Computed values

crystal & space group & functional & remark & result \\
\hline
hexagonal LiCuSn & P6$_{3}$/mmc, No. 194 & PBE+SOC & doubtful & N(E) within ~0.2 eV of E$_{F}$ 0.249 states/eV per atom \\
trigonal ordered In$_{0.75}$Al$_{0.25}$N & P3m1, No. 156 & r2SCAN & - & length of lattice vector a 3.430 Å; c-axis lattice parameter 11.21 Å; volumetric mass density 6.217 g/cm3; mean nearest-neighbor separation 2.051 Å \\